Calculated properties

PBEsol predicts that RuFeCTe (Pmn21) has an E_f of 0.4 eV/atom.
PBE gives Mg2TeS (#123) a G_VRH of 37.28 GPa, a Hill-averaged Young's modulus of 91.65 GPa, an elastic modulus C11 of 107.9 GPa, an elastic modulus C12 of 29.36 GPa and an elastic modulus C13 of 30.59 GPa.